Relaxed structures from a DFT study of these cases:
- an O vacancy with added NH near the interface of amorphous HfO2 on amorphous SiO2
- an O vacancy near the interface of amorphous HfO2 on amorphous SiO2

They can include metastable forms and reference structures, such as a clean host or a free molecule. Learned potentials proposed many of the starting structures, and made any amorphous part.

A periodic cell (HHf40NO149Si35, charge +4), relaxed in r2SCAN:
226
Lattice="11 0 0 0 11 0 0 0 24.3671" pbc="T T T"
Hf 8.036 7.331 0.076
Si 8.014 2.318 0.189
O 7.009 3.616 0.172
Hf 3.205 10.694 0.251
O 0.752 8.585 0.471
O 1.169 3.251 0.568
O 7.055 1.167 0.93
Hf 4.343 7.566 0.856
O 9.334 2.774 1.07
Hf 10.625 4.662 1.115
Hf 10.763 10.194 1.217
O 8.747 5.715 1.289
O 6.258 8.027 1.278
O 1.515 0.227 1.384
O 9.031 8.646 1.437
Hf 7.281 10.008 1.483
O 3.917 0.819 1.883
O 3.305 9.187 1.944
O 9.128 0.142 2.018
Hf 2.224 2.131 2.038
O 0.579 5.992 2.346
O 4.226 3.284 2.361
O 3.446 6.637 2.429
Hf 5.698 1.879 2.515
O 7.416 2.92 2.928
Hf 7.839 4.903 2.924
O 5.796 10.708 2.874
O 0.247 9.086 2.98
O 0.295 1.742 3.093
Hf 9.303 1.888 3.083
O 9.809 4.165 3.242
Hf 1.745 7.668 3.185
O 1.823 3.713 3.353
O 5.908 5.439 3.431
O 7.664 9.284 3.381
Hf 3.889 4.917 3.518
Hf 9.404 8.319 3.52
Hf 3.714 10.461 3.508
O 8.261 6.642 3.995
O 2.727 1.156 4.096
Hf 0.363 5.107 4.325
O 8.326 0.655 4.463
O 5.586 1.591 4.508
O 2.857 8.762 4.527
O 2.248 6.037 4.596
O 10.959 7.166 4.607
Hf 6.705 10.308 4.801
Hf 1.141 2.123 4.978
O 3.917 3.807 5.298
O 7.461 4.453 5.307
Hf 6.628 6.369 5.307
O 4.653 10.359 5.312
O 9.909 2.428 5.37
O 6.162 8.356 5.388
O 9.238 8.996 5.495
O 0.247 0.282 5.56
O 4.593 6.337 5.603
O 1.275 3.96 5.811
Hf 4.396 1.945 6.036
O 10.06 5.3 5.992
Hf 4.216 8.422 6.125
Hf 9.267 0.549 6.256
Hf 8.873 3.795 6.433
Hf 9.964 7.392 6.435
Hf 2.878 5.236 6.488
O 2.311 1.567 6.699
O 7.368 10.818 6.682
O 7.968 6.694 7.002
O 0.411 8.568 7.188
Hf 1.175 10.659 7.185
O 5.856 2.72 7.33
O 2.744 9.452 7.36
O 1.17 5.894 7.649
O 4.643 0.606 7.663
O 8.527 1.972 7.716
O 3.431 6.95 7.661
O 3.479 3.876 7.952
O 5.133 8.955 7.968
O 10.34 10.919 7.969
Hf 6.596 0.766 8.291
O 0.327 3.032 8.291
O 8.986 4.414 8.413
O 5.819 5.671 8.537
Hf 1.668 7.723 8.553
Hf 2.179 2.494 8.781
O 1.986 0.451 9
Hf 5.351 3.706 9.019
Hf 7.881 6.214 8.994
O 9.879 6.796 9.014
Hf 3.786 10.328 9.038
Hf 0.115 4.841 9.085
Hf 4.951 7.453 9.228
O 8.09 10.688 9.398
O 7.004 7.849 9.617
O 6.736 2.272 9.723
Hf 8.665 2.832 9.726
O 3.163 8.461 9.714
O 0.427 9.063 9.845
O 4.043 2.3 9.888
Hf 10.034 10.64 9.925
O 5.629 10.837 9.944
O 1.117 6.42 10.208
O 1.687 3.941 10.266
O 7.257 4.569 10.296
O 3.769 6.033 10.596
O 10.012 1.521 10.652
O 10.03 4.11 10.775
N 3.933 4.812 10.788
Hf 10.441 7.595 10.876
Hf 7.12 9.566 10.889
O 5.152 8.395 11.137
O 9.202 9.204 11.114
H 7.285 4.683 11.256
O 3.54 10.53 11.252
O 8.75 6.566 11.536
Hf 4.432 1.336 11.559
Hf 1.978 5.335 11.871
O 7.382 0.062 12.126
Si 4.085 9.217 12.055
O 2.787 1.967 12.363
O 8.265 2.55 12.379
Hf 10.208 2.893 12.401
O 0.545 6.923 12.519
O 5.762 2.004 12.805
O 7.18 8.213 12.814
O 2.882 8.535 12.872
Si 7.253 1.41 12.995
Si 8.271 6.999 13.017
O 0.763 4.237 13.231
O 5.131 9.8 13.21
O 0.324 1.575 13.285
O 3.183 5.919 13.292
Si 1.897 1.393 13.597
O 9.49 7.683 13.838
O 2.159 10.823 13.76
O 7.679 5.771 13.89
Si 0.059 7.363 14.031
Si 6.111 8.738 13.995
Si 2.267 9.299 14.195
O 5.276 7.398 14.309
O 9.567 4.077 14.351
O 7.622 1.054 14.523
Si 4.241 6.129 14.492
O 0.815 8.679 14.505
O 5.031 4.718 14.593
Si 0.139 4.546 14.754
O 2.44 2.15 14.902
O 0.311 6.118 15.011
Si 8.224 4.803 15.094
O 7.034 9.493 15.072
O 3.22 9.139 15.465
O 7.116 3.776 15.645
Si 7.691 10.9 15.654
Si 5.492 3.86 15.897
O 3.52 6.357 15.921
O 4.818 2.39 15.987
O 0.498 3.766 16.071
O 9.217 10.823 16.199
Si 3.296 1.91 16.264
O 8.834 5.659 16.31
O 3.146 0.39 16.732
O 6.815 0.279 16.945
O 0.322 1.261 16.905
Si 3.377 9.82 16.933
O 4.99 4.642 17.234
Si 0.898 2.744 17.285
Si 4.303 6.123 17.333
O 2.508 2.782 17.38
O 4.866 9.65 17.45
Si 9.992 0.5 17.468
O 5.565 7.118 17.471
Si 8.956 5.676 17.945
O 2.448 9.041 17.99
Si 6.193 10.287 18.052
O 9.137 1.641 18.265
O 10.317 6.405 18.402
O 7.119 8.999 18.406
O 8.81 4.175 18.48
O 3.267 6.49 18.511
O 7.789 6.488 18.634
O 10.315 10.379 18.579
O 0.23 3.197 18.677
Si 6.572 7.495 18.679
Si 9.668 2.956 19.067
Si 2.639 7.879 19.116
O 5.938 0.123 19.394
O 1.208 7.569 19.712
Si 10.686 7.12 19.812
O 5.909 7.282 20.136
Si 9.824 10.052 20.093
O 9.816 8.44 20.204
O 3.587 8.405 20.34
O 8.358 10.64 20.443
Si 6.933 0.376 20.632
O 9.524 2.84 20.678
O 7.091 1.966 20.808
O 10.489 6.051 21.033
O 10.861 10.778 21.128
Si 4.69 7.537 21.159
Si 8.219 2.77 21.627
O 3.957 6.184 21.672
O 6.199 10.821 21.958
O 7.684 4.235 22.051
O 5.345 8.35 22.432
O 1.023 7.473 22.505
Si 0.37 0.271 22.567
O 0.925 1.813 22.581
Si 10.672 6.515 22.573
O 2.538 4.056 22.768
O 5.128 4.127 22.795
Si 3.821 5.086 22.869
O 8.478 1.978 23.044
Si 6.058 9.675 23.045
O 1.686 10.247 22.957
O 9.407 7.361 23.084
Si 6.616 4.553 23.232
Si 1.9 2.755 23.49
Si 1.572 8.611 23.465
O 10.854 5.323 23.671
O 6.707 6.086 23.669
O 7.47 9.331 23.799
O 10.375 10.952 23.779
O 3.144 8.593 23.867
O 2.991 1.738 24.162
O 3.847 5.913 24.259
O 5.182 10.228 24.323

A periodic cell (HHf40NO149Si35, charge +4), relaxed in r2SCAN:
226
Lattice="11 0 0 0 11 0 0 0 24.3671" pbc="T T T"
Si 7.966 2.342 0.238
O 7.031 3.716 0.275
Hf 3.215 10.693 0.279
O 0.715 8.608 0.426
O 1.175 3.238 0.553
Hf 4.337 7.568 0.869
O 7 1.21 0.969
O 9.297 2.789 1.093
Hf 10.664 4.66 1.06
O 8.806 5.768 1.161
O 6.25 8.047 1.245
Hf 10.748 10.206 1.217
O 1.507 0.221 1.371
O 9.022 8.66 1.38
Hf 7.252 10.02 1.478
O 3.936 0.786 1.91
O 9.083 0.136 2.002
Hf 2.234 2.103 2.044
O 3.317 9.185 1.967
O 0.585 5.962 2.3
O 4.201 3.256 2.367
O 3.444 6.639 2.445
Hf 5.67 1.867 2.624
Hf 7.825 4.88 2.68
O 0.21 9.045 2.949
O 5.837 10.718 2.941
O 7.397 2.912 3.009
O 0.249 1.742 3.082
Hf 9.26 1.866 3.103
O 9.754 4.172 3.178
Hf 1.736 7.661 3.215
O 1.813 3.696 3.322
O 7.629 9.16 3.322
O 5.918 5.336 3.411
Hf 9.377 8.213 3.439
Hf 3.854 4.905 3.509
Hf 3.727 10.428 3.557
O 8.223 6.491 3.905
O 2.635 1.073 4.035
Hf 0.325 5.051 4.269
O 8.301 0.573 4.46
O 10.938 7.115 4.539
O 5.435 1.612 4.601
O 2.194 6.007 4.584
O 2.815 8.738 4.558
Hf 6.755 10.123 4.829
Hf 1.116 2.062 4.959
O 3.859 3.82 5.274
Hf 6.604 6.214 5.26
O 4.729 10.182 5.291
O 9.858 2.371 5.353
O 9.207 8.926 5.394
O 0.234 0.232 5.54
O 4.538 6.287 5.519
O 6.223 8.214 5.47
O 7.298 4.36 5.646
O 1.22 3.909 5.77
O 10.017 5.258 5.917
Hf 9.268 0.513 6.238
Hf 4.388 2.078 6.188
Hf 4.26 8.317 6.162
Hf 9.987 7.351 6.368
Hf 8.886 3.748 6.488
Hf 2.8 5.208 6.459
O 2.314 1.508 6.679
O 7.388 10.748 6.696
O 8.065 6.742 6.944
O 0.405 8.539 7.153
Hf 1.193 10.597 7.156
O 2.748 9.366 7.373
O 5.848 2.724 7.494
O 4.659 0.532 7.64
O 1.083 5.86 7.626
O 3.381 6.851 7.661
O 8.485 1.93 7.771
O 3.453 3.771 7.867
O 10.362 10.897 7.934
O 5.095 8.774 8.035
Hf 6.618 0.77 8.233
O 0.378 3.023 8.257
O 5.894 5.668 8.293
O 9.004 4.357 8.45
Hf 1.639 7.671 8.542
Hf 2.188 2.394 8.783
Hf 7.883 6.186 8.847
O 2.01 0.358 8.982
Hf 3.817 10.19 9.015
Hf 5.234 3.864 9.088
Hf 0.118 4.791 9.123
O 9.887 6.709 9.078
Hf 4.867 7.238 9.367
O 8.11 10.606 9.372
O 6.979 7.707 9.718
Hf 8.608 2.799 9.824
O 3.129 8.359 9.769
O 0.415 9.015 9.812
O 5.707 10.721 9.81
O 6.634 2.177 9.91
O 4.052 2.317 9.921
Hf 10.048 10.616 9.888
O 7.174 4.581 10.245
O 1.175 6.341 10.222
O 1.684 3.77 10.302
O 4.088 5.455 10.254
O 9.976 1.496 10.557
O 9.981 4.104 10.781
Hf 7.176 9.444 10.832
Hf 10.465 7.561 10.92
Hf 5.141 1.235 11.228
H 7.163 4.811 11.184
O 5.151 8.455 11.165
O 9.216 9.213 11.162
O 3.73 10.685 11.262
Hf 2.496 5.289 11.529
O 8.825 6.567 11.694
O 7.068 0.209 11.952
Si 4.144 9.335 12.099
N 3.099 3.352 12.169
O 3.155 2.14 12.435
O 8.351 2.527 12.36
Hf 10.282 3.099 12.464
O 0.531 7.143 12.553
O 7.205 8.27 12.844
O 2.888 8.668 12.849
O 5.808 2.134 12.859
Si 7.279 1.467 12.998
O 0.529 1.651 12.962
O 3.374 6.037 13.118
Si 8.307 7.063 13.126
O 0.696 4.343 13.306
O 5.154 9.828 13.315
Si 1.939 1.462 13.644
O 2.301 10.941 13.769
O 7.652 5.848 13.983
O 9.458 7.79 13.998
Si 6.146 8.763 14.048
Si 0.054 7.514 14.055
Si 2.29 9.383 14.19
O 7.734 0.97 14.446
O 9.542 4.13 14.388
Si 4.283 6.165 14.443
O 5.342 7.417 14.385
O 0.813 8.853 14.521
O 5.003 4.717 14.579
Si 0.12 4.701 14.791
O 2.437 2.301 14.889
Si 8.2 4.832 15.132
O 0.306 6.27 15.052
O 7.09 9.485 15.134
O 3.228 9.195 15.466
O 7.089 3.793 15.667
Si 7.762 10.896 15.661
O 3.48 6.382 15.838
Si 5.469 3.909 15.909
O 4.787 2.442 16.041
O 0.469 3.91 16.12
O 9.281 10.868 16.218
Si 3.256 1.997 16.295
O 8.85 5.632 16.353
O 3.028 0.468 16.684
O 6.89 0.358 16.926
O 0.302 1.389 16.912
Si 3.362 9.912 16.915
O 4.975 4.745 17.216
Si 0.859 2.876 17.316
Si 4.224 6.2 17.282
O 2.474 2.882 17.395
O 4.867 9.848 17.386
Si 10.004 0.586 17.496
O 5.425 7.262 17.477
Si 8.908 5.717 17.978
O 2.478 9.122 17.993
Si 6.204 10.401 18.03
O 9.133 1.72 18.289
O 3.152 6.525 18.443
O 10.253 6.484 18.407
O 7.063 9.075 18.407
O 7.687 6.545 18.53
O 8.762 4.252 18.61
O 10.329 10.464 18.605
O 0.201 3.294 18.723
Si 6.497 7.572 18.651
Si 9.647 3.021 19.129
Si 2.603 7.928 19.093
O 5.946 0.248 19.361
O 1.152 7.698 19.671
Si 10.65 7.197 19.802
O 5.894 7.317 20.127
Si 9.807 10.113 20.105
O 9.757 8.499 20.202
O 3.561 8.391 20.331
O 8.346 10.725 20.44
Si 6.914 0.45 20.629
O 9.518 2.852 20.738
O 7.064 2.038 20.84
O 10.513 6.094 20.996
O 10.855 10.801 21.144
Si 4.677 7.547 21.156
Si 8.202 2.806 21.676
O 3.983 6.177 21.677
O 6.159 10.849 21.922
O 7.709 4.279 22.123
O 5.322 8.384 22.417
Si 10.72 6.529 22.541
O 1.071 7.484 22.477
Si 0.388 0.288 22.575
O 0.959 1.822 22.566
O 2.57 4.046 22.765
O 5.154 4.131 22.841
Si 3.838 5.086 22.882
O 1.7 10.261 22.945
O 9.449 7.38 23.032
Si 6.04 9.71 23.022
O 8.399 1.996 23.089
Si 6.624 4.602 23.284
Si 1.928 2.749 23.491
Si 1.578 8.632 23.452
O 10.907 5.324 23.616
O 6.681 6.144 23.677
O 7.464 9.377 23.756
O 10.385 10.995 23.785
O 3.142 8.605 23.889
O 3.01 1.735 24.18
O 3.838 5.917 24.268
O 5.194 10.256 24.32
Hf 8.059 7.401 24.359

A periodic cell (HHf40NO149Si35, charge +3, net moment 1 μB), relaxed in r2SCAN:
226
Lattice="11 0 0 0 11 0 0 0 24.3671" pbc="T T T"
O 6.988 3.657 0.142
Hf 8.023 7.361 0.108
Si 7.98 2.353 0.189
Hf 3.216 10.738 0.249
O 0.725 8.641 0.486
O 1.151 3.278 0.577
O 7.025 1.213 0.945
Hf 4.325 7.617 0.874
O 9.301 2.803 1.073
Hf 10.601 4.676 1.136
O 8.724 5.753 1.329
O 6.242 8.052 1.286
Hf 10.756 10.254 1.254
O 1.525 0.249 1.355
O 9.013 8.671 1.47
Hf 7.264 10.053 1.512
O 3.922 0.86 1.881
O 3.322 9.242 1.931
O 9.078 0.154 2.029
Hf 2.202 2.138 2.052
O 4.19 3.338 2.414
O 0.572 5.99 2.353
O 3.421 6.699 2.442
Hf 5.662 1.923 2.583
O 7.382 2.967 2.943
O 5.798 10.765 2.907
O 0.244 1.683 3.032
Hf 7.833 4.947 2.982
O 0.224 9.121 2.996
Hf 9.275 1.916 3.09
O 9.793 4.18 3.247
Hf 1.7 7.685 3.221
O 1.699 3.661 3.387
O 5.915 5.502 3.442
O 7.63 9.292 3.412
Hf 3.942 5.016 3.543
Hf 9.379 8.351 3.538
Hf 3.697 10.48 3.517
O 2.645 1.129 4.031
O 8.263 6.679 4.075
Hf 0.369 5.094 4.339
O 8.274 0.672 4.473
O 2.814 8.776 4.527
O 5.49 1.633 4.575
O 2.23 6.041 4.603
O 10.948 7.184 4.601
Hf 6.669 10.297 4.849
Hf 1.106 2.118 4.95
O 9.947 2.402 5.276
O 3.897 3.876 5.261
O 7.477 4.457 5.286
O 4.65 10.286 5.284
Hf 6.65 6.378 5.424
O 6.193 8.341 5.439
O 0.287 0.229 5.534
O 9.291 9.086 5.522
O 4.581 6.347 5.566
O 1.269 3.939 5.844
O 10.081 5.303 6.002
Hf 4.215 8.4 6.133
Hf 9.31 0.407 6.175
Hf 4.395 2.117 6.153
Hf 8.895 3.764 6.388
Hf 9.985 7.396 6.446
Hf 2.864 5.234 6.51
O 2.283 1.571 6.692
O 7.382 10.758 6.736
O 8.03 6.736 7.013
O 0.448 8.531 7.223
Hf 1.253 10.677 7.171
O 5.899 2.787 7.361
O 2.789 9.46 7.36
O 8.588 1.921 7.48
O 4.684 0.634 7.604
O 1.174 5.848 7.669
O 3.43 6.934 7.658
O 3.476 3.784 7.874
O 5.128 8.894 7.957
O 10.423 10.918 7.986
Hf 6.659 0.927 8.223
O 5.855 5.717 8.339
O 0.157 2.9 8.368
O 8.919 4.346 8.382
Hf 1.721 7.697 8.585
Hf 2.152 2.494 8.784
O 2.038 0.448 9.02
Hf 7.883 6.181 9.036
O 9.891 6.742 9.022
Hf 3.924 10.34 9.008
Hf 5.442 3.833 9.143
Hf 0.056 4.822 9.079
Hf 4.977 7.421 9.29
O 8.349 0.196 9.524
Hf 9.026 2.482 9.481
O 7.003 2.508 9.636
O 7.054 7.879 9.583
O 3.215 8.506 9.723
O 5.85 10.777 9.713
O 4.101 2.261 9.867
O 0.545 9.007 9.889
Hf 10.276 10.632 9.961
O 1.602 3.899 10.199
O 1.099 6.369 10.189
O 6.821 4.954 10.398
O 3.792 6.059 10.531
O 9.889 3.982 10.681
N 4.045 4.727 10.732
O 10.368 1.45 10.811
Hf 7.213 9.653 10.786
Hf 10.482 7.556 10.882
O 9.248 9.213 10.966
O 5.256 8.555 11.114
H 7.226 4.573 11.187
O 3.753 10.678 11.26
O 8.791 6.542 11.515
Hf 4.2 1.573 11.69
Hf 2.152 5.312 11.74
Si 4.211 9.327 12.085
O 7.351 10.995 12.18
O 2.509 2.15 12.409
Hf 10.209 2.868 12.409
O 8.312 2.442 12.522
O 0.64 6.964 12.477
O 5.742 1.985 12.778
O 7.222 8.218 12.799
O 2.942 8.65 12.811
Si 7.219 1.352 13.033
Si 8.302 7.001 12.989
O 0.742 4.274 13.164
O 3.204 5.931 13.29
O 5.175 9.802 13.332
O 0.199 1.644 13.592
Si 1.783 1.464 13.715
O 9.556 7.705 13.747
O 2.15 10.899 13.693
O 7.71 5.812 13.911
Si 0.127 7.386 13.971
Si 6.176 8.705 14.011
Si 2.295 9.369 14.14
O 5.329 7.366 14.311
O 9.583 4.129 14.387
O 0.856 8.721 14.449
Si 4.265 6.122 14.481
O 7.479 0.996 14.582
O 5.021 4.689 14.614
Si 0.173 4.582 14.698
O 2.529 2.142 14.956
O 0.346 6.155 14.978
Si 8.254 4.851 15.116
O 7.102 9.407 15.131
O 3.218 9.229 15.438
O 7.143 3.825 15.677
Si 7.686 10.851 15.693
Si 5.521 3.871 15.927
O 3.559 6.389 15.919
O 0.575 3.812 16.024
O 4.872 2.391 16.065
O 9.232 10.852 16.196
Si 3.345 1.926 16.341
O 8.834 5.731 16.335
O 3.175 0.415 16.832
O 0.334 1.311 16.891
Si 3.38 9.831 16.935
O 6.839 0.222 17.005
Si 0.916 2.799 17.26
O 4.996 4.654 17.256
Si 4.317 6.137 17.337
O 2.524 2.815 17.418
Si 10.006 0.544 17.455
O 5.593 7.107 17.513
O 4.863 9.619 17.462
Si 8.973 5.716 17.963
O 2.434 9.032 17.964
Si 6.173 10.259 18.101
O 9.145 1.679 18.252
O 10.339 6.436 18.424
O 8.814 4.207 18.473
O 3.266 6.499 18.505
O 7.093 8.988 18.506
O 0.229 3.251 18.648
O 10.335 10.433 18.581
O 7.821 6.508 18.701
Si 6.573 7.472 18.742
Si 9.675 2.991 19.056
Si 2.645 7.89 19.107
O 5.901 0.125 19.424
O 1.229 7.588 19.743
Si 10.699 7.156 19.834
Si 9.83 10.1 20.09
O 5.898 7.219 20.186
O 9.839 8.489 20.203
O 3.616 8.439 20.304
O 8.354 10.676 20.421
Si 6.927 0.404 20.634
O 9.523 2.868 20.668
O 7.09 1.996 20.789
O 10.478 6.096 21.056
O 10.842 10.832 21.144
Si 4.675 7.565 21.175
Si 8.214 2.8 21.618
O 3.891 6.251 21.708
O 7.673 4.267 22.025
O 6.226 10.865 21.983
O 5.338 8.404 22.425
O 1.005 7.509 22.535
Si 0.356 0.312 22.587
O 0.913 1.855 22.591
Si 10.652 6.554 22.601
O 2.522 4.102 22.79
O 5.116 4.191 22.764
Si 3.802 5.133 22.891
O 8.457 2.014 23.041
O 1.67 10.285 22.957
O 9.392 7.406 23.107
Si 6.068 9.709 23.059
Si 6.609 4.597 23.208
Si 1.888 2.793 23.505
Si 1.551 8.658 23.485
O 6.716 6.129 23.645
O 10.822 5.353 23.69
O 7.47 9.362 23.822
O 10.366 10.998 23.803
O 3.127 8.631 23.869
O 2.99 1.779 24.155
O 3.853 5.944 24.289
O 5.187 10.256 24.333

A periodic cell (HHf40NO149Si35, charge +2), relaxed in r2SCAN:
226
Lattice="11 0 0 0 11 0 0 0 24.3671" pbc="T T T"
O 6.966 3.626 0.115
Hf 7.99 7.337 0.106
Si 7.953 2.319 0.161
Hf 3.207 10.714 0.239
O 0.687 8.623 0.48
O 1.121 3.253 0.564
O 7.002 1.187 0.926
Hf 4.298 7.595 0.867
O 9.28 2.76 1.03
Hf 10.561 4.636 1.105
O 1.511 0.222 1.308
O 8.682 5.73 1.314
O 6.215 8.026 1.262
Hf 10.737 10.244 1.26
O 8.991 8.645 1.45
Hf 7.254 10.039 1.516
O 3.931 0.826 1.853
O 3.337 9.237 1.908
O 9.048 0.129 2.011
Hf 2.203 2.098 2.025
O 0.542 5.95 2.305
O 4.174 3.306 2.379
O 3.392 6.688 2.437
Hf 5.652 1.899 2.578
O 7.37 2.938 2.924
O 5.807 10.755 2.933
O 0.226 1.653 2.984
Hf 7.81 4.927 2.986
O 0.194 9.105 2.982
Hf 9.256 1.895 3.079
O 9.773 4.138 3.177
Hf 1.662 7.664 3.218
O 1.709 3.625 3.359
O 7.599 9.229 3.386
Hf 3.89 4.977 3.516
O 5.878 5.44 3.457
Hf 9.347 8.291 3.515
Hf 3.72 10.447 3.518
O 2.597 1.055 3.934
O 8.232 6.626 4.065
Hf 0.329 5.051 4.286
O 8.244 0.625 4.435
O 10.944 7.16 4.547
O 2.807 8.753 4.49
O 5.457 1.658 4.572
O 2.18 6.007 4.575
Hf 1.119 2.08 4.906
Hf 6.693 10.195 4.884
O 9.975 2.397 5.216
O 3.867 3.858 5.226
O 7.473 4.401 5.305
O 4.682 10.237 5.296
O 6.178 8.244 5.408
O 0.3 0.225 5.515
O 4.494 6.304 5.54
Hf 6.572 6.266 5.455
O 9.256 9.016 5.476
O 1.236 3.906 5.814
O 10.062 5.292 5.888
Hf 9.282 0.436 6.14
Hf 4.208 8.324 6.118
Hf 4.501 2.196 6.191
Hf 8.908 3.711 6.43
Hf 9.967 7.328 6.403
Hf 2.764 5.21 6.484
O 2.393 1.536 6.585
O 7.371 10.684 6.78
O 8.03 6.725 6.919
Hf 1.215 10.547 7.127
O 8.453 1.895 7.248
O 0.446 8.522 7.163
O 2.842 9.435 7.262
O 6.022 2.824 7.448
O 4.718 0.749 7.744
O 1.057 5.819 7.735
O 3.312 6.868 7.667
O 3.535 3.77 7.755
O 5.115 8.698 7.945
O 10.376 10.946 7.922
O 5.812 5.707 8.099
Hf 6.799 0.979 8.269
O 9.102 4.404 8.332
O 0.511 3.046 8.441
Hf 2.271 2.301 8.561
Hf 1.628 7.683 8.602
Hf 7.769 6.063 8.849
O 2.132 0.317 8.873
Hf 4.045 10.188 8.885
O 9.747 6.81 9.038
Hf 5.282 3.85 9.131
Hf 10.977 4.783 9.207
Hf 4.798 7.196 9.366
O 6.108 10.454 9.54
O 8.474 1.026 9.681
O 3.123 8.506 9.688
O 6.888 7.591 9.76
O 0.397 9.119 9.813
Hf 10.194 10.836 9.893
O 3.676 2.686 9.985
O 7.109 4.475 9.992
O 6.115 2.174 10.108
O 0.948 6.524 10.229
Hf 8.161 2.838 10.568
O 3.484 5.988 10.554
N 4.778 5.351 10.675
O 1.439 4.114 10.785
Hf 10.297 7.697 10.787
O 9.031 9.352 10.757
O 0.128 1.173 10.906
O 9.902 3.828 10.861
Hf 7.002 9.348 10.935
O 5.062 8.413 11.213
O 3.921 10.725 11.211
Hf 4.322 1.659 11.555
H 5.142 5.543 11.607
O 8.8 6.612 11.669
Hf 0.354 2.833 11.942
Hf 1.911 5.739 11.973
Si 4.116 9.355 12.129
O 7.11 10.899 12.17
O 2.545 2.089 12.437
O 8.099 2.339 12.431
O 0.442 7.136 12.556
O 2.761 8.761 12.784
O 7.102 8.134 12.89
O 5.585 1.883 13.005
Si 7.083 1.238 13.076
Si 8.245 6.963 13.127
O 0.844 4.472 13.333
O 3.284 6.049 13.373
O 5.06 9.699 13.431
O 0.367 1.914 13.732
Si 1.908 1.519 13.869
O 2.136 10.945 13.893
O 7.64 5.746 13.986
O 9.386 7.742 13.987
Si 10.967 7.469 14.108
Si 6.106 8.664 14.131
Si 2.191 9.391 14.203
O 0.728 8.811 14.524
O 7.518 0.927 14.588
O 5.343 7.324 14.564
O 9.58 4.203 14.705
Si 4.252 6.102 14.655
Si 0.147 4.629 14.832
O 4.959 4.643 14.78
O 2.752 2.206 15.028
O 0.294 6.238 15.079
O 7.101 9.387 15.17
Si 8.222 4.898 15.262
O 3.137 9.117 15.465
Si 7.75 10.807 15.71
O 7.134 3.851 15.842
Si 5.527 3.846 16.09
O 0.737 3.889 16.12
O 3.512 6.345 16.08
O 9.311 10.823 16.164
O 4.979 2.333 16.286
O 8.62 5.936 16.441
Si 3.436 1.884 16.459
O 3.2 0.349 16.84
O 0.379 1.333 16.881
Si 3.42 9.767 16.924
O 6.966 0.166 17.065
Si 0.977 2.804 17.309
O 4.953 9.572 17.303
Si 10.049 0.555 17.425
O 4.955 4.609 17.415
O 2.577 2.732 17.538
Si 4.28 6.087 17.492
O 5.565 7.045 17.67
Si 8.926 5.777 18.025
O 2.534 9.012 18.029
Si 6.202 10.193 18.082
O 9.166 1.693 18.191
O 8.882 4.223 18.402
O 10.302 6.518 18.422
O 7.084 8.924 18.569
O 10.352 10.454 18.573
O 0.261 3.216 18.7
O 3.233 6.464 18.661
O 7.804 6.443 18.933
Si 6.563 7.423 18.876
Si 9.683 2.989 19.026
Si 2.64 7.892 19.198
O 5.841 0.066 19.385
Si 10.661 7.206 19.844
O 1.184 7.668 19.768
Si 9.804 10.133 20.07
O 9.788 8.526 20.215
O 5.873 7.227 20.315
O 3.586 8.448 20.409
O 8.324 10.718 20.355
Si 6.868 0.374 20.593
O 9.448 2.845 20.625
O 7 1.967 20.771
O 10.445 6.114 21.035
O 10.801 10.855 21.137
Si 4.631 7.552 21.275
Si 8.146 2.767 21.582
O 3.831 6.232 21.749
O 6.192 10.777 21.929
O 7.616 4.237 21.988
O 0.975 7.482 22.539
O 5.297 8.355 22.539
Si 0.324 0.295 22.589
O 0.884 1.835 22.584
Si 10.614 6.538 22.593
O 2.483 4.077 22.782
O 5.077 4.163 22.759
Si 3.762 5.097 22.915
O 1.633 10.258 22.933
O 8.403 1.978 23
O 9.356 7.391 23.097
Si 6.056 9.69 23.076
Si 6.576 4.57 23.192
Si 1.857 2.768 23.501
Si 1.513 8.642 23.483
O 6.691 6.099 23.624
O 10.772 5.314 23.651
O 7.463 9.356 23.821
O 10.332 10.978 23.799
O 3.089 8.61 23.866
O 2.972 1.764 24.14
O 3.821 5.896 24.316
O 5.184 10.275 24.326
